Simulation summary

We ran r2SCAN on WNb2CN2 [P-6m2] and found that its density of states within about 0.2 eV of the Fermi level is 0.241 states/eV per atom. When Rh5Cr [Cmmm] is calculated with r2SCAN, the density of states within about 0.2 eV of the Fermi level is 0.976 states/eV per atom, the spin polarisation near the Fermi level is 21.51 % and the largest spin moment on one atom is 2.692 μB. We ran r²SCAN+SOC on the (100) surface of Zr2PtSi2 [Immm] (5.7 Å film) and found that its density of states within about 0.2 eV of the Fermi level is 0.665 states/eV per atom. We ran PBEsol on a (100)-oriented surface of Pt5Ir4 [I4/mmm] (thickness t = 4.1 Å) and found that its density of states within about 0.2 eV of the Fermi level is 1.879 states/eV per atom. We ran PBEsol on Mn3Nb2Ta [P4/mmm] and found that its density of states within about 0.2 eV of the Fermi level is 0.334 states/eV per atom, its shear modulus (Hill average) is 103.7 GPa, its Young's modulus (Hill average) is 272.8 GPa, its elastic constant C11 is 474.0 GPa, its elastic constant C12 is 128.9 GPa and its elastic constant C13 is 133.3 GPa. When the (10-11) surface of AlB2 [P6/mmm] (14.2 Å film) is calculated with PBEsol, the density of states within about 0.2 eV of the Fermi level is 0.087 states/eV per atom. We ran LDA+U on NiDySb2 [P4/nmm] and found that its density of states within about 0.2 eV of the Fermi level is 0.591 states/eV per atom, its spin polarisation near the Fermi level is -5.13 % and its largest spin moment on one atom is 4.966 μB. When a (100)-oriented surface of BiYLa [P4/nmm] (thickness t = 11.5 Å) is calculated with HISS, the density of states within about 0.2 eV of the Fermi level is 0.815 states/eV per atom. When a sheet of Mo3TaSe8 [Pm] (layer count 1) is calculated with r²SCAN-L, the density of states within about 0.2 eV of the Fermi level is 0.384 states/eV per atom. We ran PBEsol on a (11-20)-oriented surface of Ti2MgC [R-3m] (thickness t = 4.6 Å) and found that its density of states within about 0.2 eV of the Fermi level is 1.180 states/eV per atom. We ran SOGGA on a (100)-oriented surface of Sn2Pr [Cmmm] (thickness t = 4.5 Å) and found that its density of states within about 0.2 eV of the Fermi level is 2.663 states/eV per atom, its spin polarisation near the Fermi level is 83.89 % and its largest spin moment on one atom is 2.284 μB. We ran LDA on ordered Ta0.5Nb0.5W2 [P-3m1] and found that its density of states within about 0.2 eV of the Fermi level is 0.432 states/eV per atom. We ran optB88-vdW on a (110)-oriented surface of Ru2MoHf3 [P4/mmm] (thickness t = 11.4 Å) and found that its density of states within about 0.2 eV of the Fermi level is 0.975 states/eV per atom. When the (110) surface of MoCu5 [P4/mmm] (9.0 Å film) is calculated with r2SCAN (remark: doubtful), the density of states within about 0.2 eV of the Fermi level is 0.459 states/eV per atom. We ran LDA on a (100) film of PtCo2Mo (roughly 7 angstroms thick) and found that its density of states within about 0.2 eV of the Fermi level is 1.365 states/eV per atom, its spin polarisation near the Fermi level is -24.11 % and its largest spin moment on one atom is 0.983 μB. When MgZrPtAg [F-43m] is calculated with BLYP, the density of states within about 0.2 eV of the Fermi level is 0.736 states/eV per atom and the mean Fermi velocity is 4.096 10⁵ m/s. We ran HSE06 on a (100)-oriented surface of AlZn2CaSi [Imm2] (thickness t = 12.0 Å) and found that its density of states within about 0.2 eV of the Fermi level is 0.300 states/eV per atom. When a (001) film of MoV (slab thickness ca. 12 Å, Miller indices {100} referred to the underlying cubic lattice) is calculated with SOGGA, the density of states within about 0.2 eV of the Fermi level is 1.274 states/eV per atom. When double perovskite OsCuSr2O6 is calculated with r2SCAN (remark: doubtful), the density of states within about 0.2 eV of the Fermi level is 0.330 states/eV per atom and the spin polarisation near the Fermi level is 69.33 %. We ran PBEsol on the (100) surface of Ba2AgO4 [I4/mmm] (10.3 Å film) and found that its density of states within about 0.2 eV of the Fermi level is 0.823 states/eV per atom. We ran HSE06 on a (110)-oriented surface of Hf2ScCaN4 [Imma] (thickness t = 9.1 Å) and found that its density of states within about 0.2 eV of the Fermi level is 0.122 states/eV per atom. We ran r2SCAN on the (010) surface of Ti4CuSi4 [C2/m] (5.4 Å film) and found that its density of states within about 0.2 eV of the Fermi level is 0.953 states/eV per atom. We ran PBEsol on the (110) surface of Sc5IrNi4 [P4/mmm] (6.6 Å film) (remark: doubtful) and found that its density of states within about 0.2 eV of the Fermi level is 0.745 states/eV per atom. When a (001)-oriented surface of Fe2Y5 [C2/c] (thickness t = 10.3 Å) is calculated with r2SCAN, the density of states within about 0.2 eV of the Fermi level is 0.954 states/eV per atom. We ran BEEF-vdW on the (101) surface of Zr4Ag [I4/m] (7.1 Å film) and found that its density of states within about 0.2 eV of the Fermi level is 1.301 states/eV per atom. When a (001)-oriented surface of NbTa4C4 [I4/m] (thickness t = 8.9 Å) is calculated with rMS-RPBEl (remark: doubtful), the density of states within about 0.2 eV of the Fermi level is 0.399 states/eV per atom. When a (110) film of CoRu2Sc3 (slab thickness ca. 9 Å, Miller indices {110} referred to the underlying cubic lattice) is calculated with PBEsol, the density of states within about 0.2 eV of the Fermi level is 1.057 states/eV per atom. When W5Cr [C2/m] is calculated with MS-B86bl, the density of states within about 0.2 eV of the Fermi level is 0.497 states/eV per atom. When the (101) surface of Pt4Cu [I4/m] (9.8 Å film) is calculated with HSE06, the density of states within about 0.2 eV of the Fermi level is 0.781 states/eV per atom. We ran BEEF-vdW on a (101) film of BaCo2N2 (about 8 Å thick (on the ordered crystal's own axes), with Fe for the outermost Co) (remark: doubtful) and found that its density of states within about 0.2 eV of the Fermi level is 0.538 states/eV per atom, its spin polarisation near the Fermi level is -32.89 % and its largest spin moment on one atom is 1.376 μB. When Co3Fe2Mn [Cmmm] is calculated with SOGGA, the density of states within about 0.2 eV of the Fermi level is 1.214 states/eV per atom, the spin polarisation near the Fermi level is -14.08 % and the largest spin moment on one atom is 2.534 μB. When a (100)-oriented surface of RhTi7 [Immm] (thickness t = 6.1 Å) is calculated with vdW-DF3-opt2, the density of states within about 0.2 eV of the Fermi level is 1.725 states/eV per atom.